Computed values

When a 2D sheet of Sb2SSeTe (2L, parallel, top-layer Te over bottom-layer Sb) is calculated with PBE+D3(BJ) (remark: doubtful), the electron affinity is 5.53 eV.

When orthorhombic MnCoPt3Ni3 [Pmmm] (superlattice with a 2 + 2 repeat) is calculated with PET-OMat-S (machine-learned potential), the bulk modulus is 174 GPa.

When tetragonal ordered AlSb0.5As0.5 [P-4m2] (superlattice with a 1 + 1 repeat) is calculated with DFT-PBEsol, the density is 4.001 g/cm³, the mean distance to the nearest neighbour is 2.534 Å, the lattice constant a is 4.190 Å, the lattice constant c is 5.926 Å, the mean distance from Sb to its 4 nearest neighbours is 2.633 Å and the mean distance from As to its 4 nearest neighbours is 2.501 Å.

We ran MS2 on orthorhombic ordered Hf0.5Ti0.5Ge [Amm2] and found that its density of states within about 0.4 eV of the Fermi level is 0.490 states/eV per atom.

When orthorhombic ordered Zr0.5Ti0.5Si [Pmn21] is calculated with DFT-r2SCAN, the density of states within about 0.4 eV of the Fermi level is 0.344 states/eV per atom.

When a 2D sheet of BiSbSeTe2 (2L, parallel, top-layer Te over bottom-layer Bi) is calculated with PBE+D3 (remark: doubtful), the electron affinity is 5.49 eV.

We ran AM05 on orthorhombic TiTaSiGe [Pmm2] and found that its energy of formation is -0.41 eV/atom.

When trigonal CaAl2PbSi [P3m1] is calculated with DFT-r2SCAN, the density of states within about 0.4 eV of the Fermi level is 0.217 states/eV per atom.

We ran MACE-MPA-0 (machine-learned potential) on tetragonal Mn6ZnHgCN [P4/mmm] (superlattice with a 2 + 2 repeat) and found that its energy of formation is -0.10 eV/atom.

When a 2D sheet of CdI2 (double layer, interlayer rotation 180°, I over a subsurface I site) is calculated with DFT-PBE, the computed band gap is 2.33 eV.

When ZrVRe [Imma] is calculated with DFT-PBEsol, the volume is 16.5 Å³/atom.

We ran DFT-PBEsol on trigonal ordered Hf0.5Ti0.5SiC2 [P3m1] (superlattice with a 1 + 1 repeat) and found that its hole mass (harmonic mean over directions) is 1.973 m_e.